[GGA-PBE] ordered Al0.75In0.25P (P-43m, cubic), biaxially strained by +1% in the (001) plane: hole eff. mass (directional harmonic avg.) = 0.347 mₑ
[GGA-PBEsol] Ge1 N4 Si2 (Pm, monoclinic), biaxially strained by +1.5% in the (100) plane: hole eff. mass (directional harmonic avg.) = 1.136 mₑ
[rSCAN] perovskite KZnF3 (Pm-3m), -1.5% uniaxial strain along [001] (remark: doubtful): hole eff. mass (directional harmonic avg.) = 1.134 mₑ
[r²SCAN] Mg4TiSiO8 (P3m1): hole eff. mass (directional harmonic avg.) = 2.989 mₑ
[r²SCAN] Al2 B1 Ga1 N4 (Pm, monoclinic): hole eff. mass (directional harmonic avg.) = 0.683 mₑ
[LDA] Be1 Br1 Cl1 (Ima2, orthorhombic), uniaxially strained by -2% along [001] (remark: doubtful): hole eff. mass (directional harmonic avg.) = 4.283 mₑ
[LDA] 21R-SiC: hole eff. mass (directional harmonic avg.) = 0.637 mₑ; vs measured: SiC (6H, P63mc): hole mass = 1 m_e
[GLLB-SC] Hf1 O2 S3 Se1 Zr1, atomically thin sheet, in-plane strain: +2%, biaxial: hole eff. mass (directional harmonic avg.) = 0.526 mₑ
[GFN1-xTB (tight binding)] C6 Si5 Sn1 (Cm, monoclinic), biaxially strained by -1.2% in the (001) plane: hole eff. mass (directional harmonic avg.) = 1.245 mₑ, E_strain = 4.116 meV atom⁻¹, mean in-plane stress σ∥ (positive = tensile) = -4.781 GPa
[GGA-PBEsol] ζ-Nb2O5, uniaxially strained by +1% along [010]: hole eff. mass (directional harmonic avg.) = 2.792 mₑ
[GGA-PBEsol] Bi1 Br1 O1 (Pnma, orthorhombic), +2.25% biaxial strain in (001), no Poisson relaxation: hole eff. mass (directional harmonic avg.) = 1.090 mₑ, E_strain = 6.316 meV atom⁻¹, mean in-plane stress σ∥ (positive = tensile) = 1.917 GPa
[r²SCAN] Ag2PbGeSe4 (Ama2): hole eff. mass (directional harmonic avg.) = 0.681 mₑ
[GGA-PBE] BaSrHf2O6 (P4/mmm), +2% uniaxial strain along [001], other dimensions held (remark: doubtful): hole eff. mass (directional harmonic avg.) = 1.253 mₑ
[r2SCAN+rVV10] ordered MoSe1.5Te0.5 (P3m1, trigonal), biaxially strained by +1.6% in the (0001) plane: hole eff. mass (directional harmonic avg.) = 0.974 mₑ
[r2SCAN+D3(BJ)] Bi1 Na1 S2 (R-3m, rhombohedral), biaxially strained by -1.6% in the (0001) plane: hole eff. mass (directional harmonic avg.) = 1.165 mₑ, E_strain = 4.210 meV atom⁻¹, mean in-plane stress σ∥ (positive = tensile) = -1.745 GPa
[GGA-PBEsol] thenardite (Na2SO4) (Fddd), +3% biaxial strain in the (001) plane (remark: doubtful): hole eff. mass (directional harmonic avg.) = 5.887 mₑ
[r²SCAN] ordered TiSi0.5Ge0.5O4 (Immm, orthorhombic), biaxially strained by +1.5% in the (001) plane: hole eff. mass (directional harmonic avg.) = 1.660 mₑ, mean in-plane stress σ∥ (positive = tensile) = 10.38 GPa
[GGA-PBE] Hf1 Mg1 O6 Zn3 (R3m, rhombohedral): hole eff. mass (directional harmonic avg.) = 2.415 mₑ
[PBE+D3(BJ)] Al1 Cl6 Cs2 Na1 (Fm-3m, cubic), -3% biaxial strain in (001), no Poisson relaxation (remark: doubtful): hole eff. mass (directional harmonic avg.) = 1.472 mₑ
[GGA-PBEsol] ordered Ge0.25Si0.75O2 (Cmmm, orthorhombic), biaxially strained by +1.6% in the (001) plane: hole eff. mass (directional harmonic avg.) = 1.302 mₑ, E_strain = 5.504 meV atom⁻¹, mean in-plane stress σ∥ (positive = tensile) = 6.917 GPa
[GGA-PBE] S8 Sn3 Zr1 (R-3m, rhombohedral), uniaxially strained by -3% along [0001]: hole eff. mass (directional harmonic avg.) = 0.441 mₑ, E_strain = 4.999 meV atom⁻¹, longitudinal stress in uniaxial tension (+) or compression (−) = -2.101 GPa
[BLYP+D3] sinoite (Si2N2O), uniaxially strained by -1% along [100]: hole eff. mass (directional harmonic avg.) = 2.286 mₑ
[GGA-PBEsol] Ag1 P2 (P21/c, monoclinic), biaxially strained by -2% in the (001) plane: hole eff. mass (directional harmonic avg.) = 0.298 mₑ, E_strain = 5.788 meV atom⁻¹, mean in-plane stress σ∥ (positive = tensile) = -2.574 GPa
[GGA-PBEsol] Ge2 N2 O1 (Cmc21, orthorhombic), biaxially strained by -0.5% in the (001) plane: hole eff. mass (directional harmonic avg.) = 1.503 mₑ, E_strain = 0.474 meV atom⁻¹, mean in-plane stress σ∥ (positive = tensile) = -0.948 GPa